Simulation summary

formula & space group & system & functional & remark & result \\
\hline
orthorhombic TaWMo$_4$CuIr & Pmm2 & - & HSE06 hybrid DFT & - & electronic DOS in a window of about ±0.2 eV centered on the Fermi energy 0.708 states/eV per atom \\
Zr6CuSn & Pm-3 & -1% uniaxial strain along [111] & SevenNet-l3i5 (machine-learned potential) & - & elastic strain energy 0.297 meV per atom; uniaxial stress (tension positive) -0.442 GPa \\
monoclinic CaTiGe$_2$O$_7$ & C2 & biaxial ε$_∥$ = -1%, (001) plane & rigid-ion Morse (force field) & - & elastic strain energy 1.684 meV per atom; average in-plane stress (tensile positive) -2.132 GPa \\
rhombohedral Nb$_2$W$_3$ & R$\bar{3}$m & - & HSE06 hybrid DFT & - & electronic DOS in a window of about ±0.2 eV centered on the Fermi energy 0.416 states/eV per atom \\
C20H12F2N4O4 & C2/c & +0.5% biaxial strain in the (100) plane & HSE06+D3(BJ) & - & calculated direct band gap 2.512 eV \\
triclinic C$_{18}$H$_{18}$Br$_2$N$_2$O$_2$ & P$\bar{1}$ & at 2 GPa & evGW@r2SCAN & - & calculated direct band gap 5.976 eV \\
orthorhombic Ca$_2$Y$_4$Au$_4$ZnAgIn$_6$ & Imm2 & - & r2SCAN+rVV10 & doubtful: it includes the strain energy of another functional's geometry & formation energy per atom -0.74 eV/atom \\
monoclinic GeSSe & P2 & - & HSE06+D3(BJ) & - & volume 23.4 A^3/atom \\
tetragonal ZrPd$_8$ & I4/mmm & - & DFT-LDA & - & electronic DOS in a window of about ±0.2 eV centered on the Fermi energy 0.957 states/eV per atom \\
ScPt5As & P4/mmm & - & r2SCAN+rVV10 & - & electronic DOS in a window of about ±0.2 eV centered on the Fermi energy 0.195 states/eV per atom \\
monoclinic Zn$_2$Ti$_2$SnO$_8$ & C2/m & - & SevenNet-0 (machine-learned potential) & without LO-TO splitting & highest phonon wavenumber at q = 0 (without LO–TO splitting) 658 cm-1 \\
monoclinic GeSi$_7$ & Cm & - & DFT-LDA & doubtful & effective mass of electrons 0.26 m_0 \\
monoclinic Pd$_4$PtSe & C2/m & cell parameters taken from Pd$_4$PtTe & MGGAC & - & electronic DOS in a window of about ±0.2 eV centered on the Fermi energy 1.132 states/eV per atom \\
K3AuSn4 & Pmmn & - & vdW-DF2 & - & calculated VBM–CBM gap 0.51 eV \\
Ni3In & P63/mmc & -1.6% uniaxial strain along [0001] & HSEsol & - & net magnetic moment μ 0.41 μ_B/atom \\
tetragonal LaNiRuGe$_2$ & I$\bar{4}$m2 & - & HSE06 hybrid DFT & - & calculated VBM–CBM gap 0.00 eV \\